When YMn2Co3 (P6/mmm) is calculated with DFT (r2SCAN), the density is 6.96 g/cm³, the energy above competing phases is 99 meV/atom, the cohesive energy is 4.21 eV/atom and the states at Fermi level is 0.63 per eV per atom.

We ran r²SCAN+rVV10 on orthorhombic BiInWSe5 (Pca21, #29) and found that its density is 7.33 g/cm³, its energy above competing phases is 265 meV/atom, its cohesive energy is 3.70 eV/atom and its states at Fermi level is 0.20 per eV per atom.

We ran r²SCAN+U on orthorhombic SrMnGa2O6 (Pnma, #62) and found that its density is 4.89 g/cm³ and its energy above competing phases is 60 meV/atom.

When GaTiIrO5 (Cc) is calculated with r²SCAN+U, the density is 7.67 g/cm³.

When tetragonal CuMgAuO2 (P4/mmm, #123) is calculated with DFT (r2SCAN), the density is 8.58 g/cm³, the energy above competing phases is 248 meV/atom, the cohesive energy is 4.19 eV/atom and the states at Fermi level is 0.28 per eV per atom.

We ran DFT (r2SCAN) on hexagonal Y2Co12P7 (P-6, #174) and found that its density is 7.34 g/cm³, its energy above competing phases is -1 meV/atom, its cohesive energy is 4.95 eV/atom and its states at Fermi level is 0.33 per eV per atom.

We ran r²SCAN+rVV10 on Cu5SeS4 (C2/m) and found that its density is 5.11 g/cm³ and its energy above competing phases is 13 meV/atom.

We ran r²SCAN+U on orthorhombic MgMo2O5 (Cmcm, #63) and found that its density is 4.89 g/cm³ and its energy above competing phases is 95 meV/atom.